Simulation summary

We ran r2SCAN+rVV10 on monoclinic (P21/c) ZrO2 with Eu on 6.25% of the cation sites and compensating vacancies on 1.56% of the O sites (stress-free, one quasi-random Zr30Eu2O63 cell) (remark: not checked against measurements) and found that its ε_∞ (mean) is 4.80.

We ran HSE06 on a regular Si–O bond in the interfacial region of SiO₂ on 4H-SiC(11-20) (0.2 Å into the 4H-SiC from interface 1, total charge 0, reaction: Si-O + H2O → Si-OH + H-O) (remark: one path at one site in one model; may include a change elsewhere in the stack; not checked against measurements) and found that its initial-state energy, E_IS, with the lone neutral site and H₂O in the gas phase as the energy zero is -0.06 eV and its transition-state energy, E_TS, with the bare neutral site and H₂O in the gas phase as the energy zero is 3.32 eV.

When a P dopant on an O site in zincite (OZn) (μ_tot(q = +4) = 1 μB, μ_tot(q = +3) = 0 μB) is calculated with HSE06 (remark: it has rearranged away from the named sites; one charge is never the lowest (negative U); the same atoms are lower as another defect; an unsure charge correction; one vibration describes it poorly; from an extrapolated curve; such barriers missed their lab check, and real ones can be far lower), the electron capture barrier E_b (classical, CCD, initial charge state q = +4) is 0.26 eV.

We ran PBEsol on the band of the skeletal bend at C bonded to three C and Ru (mixed with the skeletal bend at Ru bonded to five C and two Si; the lower in wavenumber of 2 such; one mode per cell) at the reacting site after the step Si-H* + Ru(EtCp)(dmpd) → Si-Ru(EtCp)* + Hdmpd (dmpd = 2,4-dimethylpentadienyl) on Si(100)-(2×1), with one H on each dimer atom (1.2 nm² cell) (remark: the product may have lower forms) and found that its harmonic frequency is 432 1/cm.

We ran binary-encounter-Bethe (BEB) theory on G0W0 levels//ωB97X-D3(BJ) on gaseous Ir(CO)(PMe3) (name: carbonyl(trimethylphosphine)iridium) (remark: not checked against measurements) and found that its Maxwell-averaged electron ionisation rate coefficient ⟨σv⟩ at T_e = 2 eV is 2e-15 m³/s, its Maxwell-averaged electron ionisation rate coefficient ⟨σv⟩ at T_e = 3 eV is 1e-14 m³/s, its Maxwell-averaged electron ionisation rate coefficient ⟨σv⟩ at T_e = 5 eV is 4.9e-14 m³/s and its Maxwell-averaged electron ionisation rate coefficient ⟨σv⟩ at T_e = 10 eV is 2.1e-13 m³/s.

When Ga diffusion by exchange with a vacancy in Al₃Nb [I4/mmm] (Al-site substitutional–vacancy pair, vacancy also on the Al site) is calculated with PBEsol on r2SCAN geometries (remark: not checked against measurements), the solute–vacancy binding energy (positive = attractive) is 0.00 eV.

When *CH₂CHCH₂ + *O → *CH₂CCH₂ + *OH on Pt(111) is calculated with RPBE//rev-vdW-DF2, the E_a relative to separately adsorbed reactants is 1.64 eV.

We ran r2SCAN+rVV10 on a shorted capacitor of polar (Pca21) HfO2 (001) between Ti-ended TiN(111) electrodes (8 cation planes thick, rock-salt TiN strained to fit the film, abrupt single-domain model, polarization counted from cubic fluorite, with 1/2 O removed and 1/2 N added for each outermost cation at its top interface, polarized away from the top interface, at the interface that the polarization points away from) (remark: not checked against measurements) and found that its vertical distance between the outermost film cations and the electrode's surface plane is 2.76 angstrom, its buckling of the first electrode layer is 0.17 angstrom, its area-normalized Bader charge of the adjacent half-electrode is 6.92 e/nm², its average atoms-in-molecules (AIM) charge q(N) of the film's outermost nitrogen is -1.80 e, its average atoms-in-molecules (AIM) charge q(O) of the film's outermost oxygen is -1.39 e and its z(outermost N) − z(outermost cations) in the film (z pointing outward) is 1.48 angstrom.

When a defect pair of a C dopant on an O site and a C dopant on an O site in α-Al₂O₃ [R-3c] (charge -1, spin 1/2, about C1 symmetry, nucleus: Al with 5 O at 1.81 to 2.12 Å and 1 C at 1.99 Å, 1.99 Å from the atom with the most spin) is calculated with HSE06, the ²⁷Al C_Q is -12.5 MHz, the quadrupole asymmetry parameter is 0.69, the Voronoi atomic spin population ρ is 0.012 electrons, the local s-channel spin population (PAW-sphere projection) is 0.002 electrons, the integrated p spin density inside the atomic PAW sphere is 0.003 electrons and the d-projected spin magnetization within the atom's PAW sphere is 0.004 electrons.

When an O vacancy near the interface of Al-doped HfO₂/SiO₂ on Si(001) (0.8 Å into the amorphous SiO2 from interface 2, the first interface of SiO2 with HfO2, total charge +1, reaction: among the atoms of Si-H-Si, a step that breaks Si-H, O-Si and Hf-O and forms Si-Si, O-Hf, O-Hf, O-H, O-Hf and O-Al) is calculated with HSE06 (remark: one path at one site in one model; a more direct path may be much lower; an end point may not be fully relaxed; may include a change elsewhere in the stack; the products have a lower arrangement; not checked against measurements), the back-reaction barrier, E_b,rev is 1.53 eV.

When an O atom (bonded to 1 In and 2 Ga; 3.56 Å from the defect) at an O vacancy holding one H (charge +1; as H on metal; the missing O was bonded to 1 In, 1 Ga and 1 Zn; nearest metals Zn at 2.0 Å, Ga at 2.0 Å, In at 2.9 Å, Ga at 3.1 Å and Ga at 3.2 Å) in non-crystalline In–Ga–Zn oxide with [In]:[Ga]:[Zn] = 1:2:1 is calculated with HSE06 on r2SCAN geometries (remark: such values missed their lab check; a learned potential made the glass), the NQCC C_Q for ¹⁷O is 5.01 MHz.

We ran r2SCAN+rVV10 on the reaction Zn(C2H5)2(g) → ZnC2H5* + C2H5* (dissociative adsorption; ZnC2H5 goes to the As atom and C2H5 to the In atom) at a threefold atom at the trench's edge and the dimer atom that it bears (bare In and bare As) on clean InAs(001)-β2(2×4) (2.96 nm² simulation cell) and found that its ZPE contribution to the surface reaction barrier E_a, referenced to the adsorbed reactant is 0.00 eV, its ΔE_ZPE of the TS with respect to the separated reactants is -0.02 eV, its zero-point energy correction to the adsorption energy before reaction is -0.02 eV and its ZPE(product) − ZPE(separated reactants) is 0.02 eV.

We ran r2SCAN on HSE06 geometries on Mo on Si's site in 3C-SiC [F-43m] (3C polytype, charge +1, spin 1/2, about D2d symmetry, nucleus: Si with 4 C at 1.88 to 1.89 Å, 6.18 Å from the atom with the most spin, mean of 8 alike) and found that its Voronoi atomic spin population ρ is 0.001 electrons.

We ran PBEsol on r2SCAN+rVV10 geometries on a free-standing (0001) film of 6 cation layers cut from wurtzite (P63mc) GaN (2×2 cell, with 2 × (F⁻ added on the positive face and H⁺ added on the negative face) per 35 Å² cell) (remark: not checked against measurements; unsure, as the film's gap is nearly or fully closed in r2SCAN+rVV10; sensitive to the arrangement of H) and found that its electron potential energy in vacuum outside the positive polar surface minus that outside the negative one is -0.59 eV.

When a regular Si-O bond near the interface of SiO₂-covered polar Al₀.₂₅Ga₀.₇₅N faces (1.6 Å into the amorphous SiO2 from interface 1, the metal face, (0001), of Al0.25Ga0.75N against SiO2, total charge 0, reaction: Si-O + H2O → Si-OH + H-O) is calculated with r2SCAN + harmonic transition-state theory (remark: one path at one site in one model; may include a change elsewhere in the stack; only H's modes are counted, with one too many at the saddle; no tunnelling; not checked against measurements), the ratio of forward rate constants for H and D, k_f(H)/k_f(D), at 125 °C is 0.8, the ratio of forward rate constants for H and D, k_f(H)/k_f(D), at 400 °C is 0.8, the hydrogen/deuterium rate ratio of the back reaction at 125 °C is 0.9 and the hydrogen/deuterium rate ratio of the back reaction at 400 °C is 1.0.

We ran harmonic transition-state theory on r2SCAN+rVV10//rev-vdW-DF2 on the reaction Rh(C2H4)2* → Rh(C2H4)* + C2H4* on Al/Rh-terminated RhAl(110) precovered with 11.9 Al per nm² (1.01 nm² cell) (remark: the same calculation in rev-vdW-DF2 missed its lab check on clean surfaces' barriers) and found that its log₁₀ of the forward rate constant k_f (s⁻¹) at 200 °C is 12.3, its log₁₀ of the forward rate constant k_f (s⁻¹) at 300 °C is 12.2, its log₁₀ of the forward rate constant k_f (s⁻¹) at 400 °C is 12.1 and its log₁₀(k_−1/s⁻¹), reverse step, per site with θ = 1 for each reacting adsorbate, T = 300 °C is 0.7.